Calculated properties

Within r²SCAN+rVV10, C15H16O5 (P-1) is found to have an electron m* at 14° relative to the a axis of 4.0 m₀ and a m_e* (3° from [11−1]) of 14 m₀.

Li4RaN2 (I41/amd) was studied in r²SCAN shifted to the HSE06 gap, where its RI at 589 nm (polarization ⊥ c) equals 2.69 and its n_c(589 nm) equals 3.01.

Within r²SCAN+U, NaV2O4 (Pmc21) is found to have an average Bader volume of Na of 7.4 Å³, an average Bader volume of V of 7.4 Å³ and an average Bader volume of O of 12.2 Å³.

Th2Co2Au (Cmmm) was studied in r2SCAN, where its product of resistivity and electron mean free path along the least favourable axis equals 19.0 ×10⁻¹⁶ Ω m².